{"compound": "W3V2SiC4", "space_group": "P-6m2, hexagonal", "method": "DFT (PBE)", "net magnetization [μ_B/atom]": 0.00}
{"compound": "TlCu2La2", "space_group": "Cmmm, orthorhombic", "method": "DFT (PBE)", "net magnetization [μ_B/atom]": 0.00}
{"compound": "P4O9 (tetraphosphorus nonaoxide)", "space_group": "R3, rhombohedral", "method": "DFT (PBE)", "net magnetization [μ_B/atom]": 0.00}
{"compound": "SnNiV", "space_group": "P63/mmc, hexagonal", "method": "r2SCAN meta-GGA", "net magnetization [μ_B/atom]": 0.00}
{"compound": "Cs2ReO2F4", "space_group": "C2/m", "method": "r2SCAN meta-GGA", "remark": "the magnetic order is undecided", "net magnetization [μ_B/atom]": 0.11}
{"compound": "MoTeSe", "space_group": "P3m1, trigonal", "method": "r2SCAN+rVV10", "net magnetization [μ_B/atom]": 0.00}
{"compound": "MnNbP", "space_group": "Pnma, orthorhombic", "method": "DFT (PBE)", "net magnetization [μ_B/atom]": 0.00}
{"compound": "double perovskite OsLuBa2O6", "method": "DFT (PBE)", "net magnetization [μ_B/atom]": 0.00}
{"compound": "Tl2O", "space_group": "P-3m1", "method": "r2SCAN+rVV10", "net magnetization [μ_B/atom]": 0.00}
{"compound": "AlTaO4", "space_group": "C2", "method": "DFT (PBE)", "net magnetization [μ_B/atom]": 0.00}
{"compound": "ScMg5Cu3", "space_group": "C222", "method": "r2SCAN meta-GGA", "net magnetization [μ_B/atom]": 0.06}
{"compound": "AlFeBaO4", "space_group": "Pm, monoclinic", "method": "r2SCAN+U", "net magnetization [μ_B/atom]": 0.00}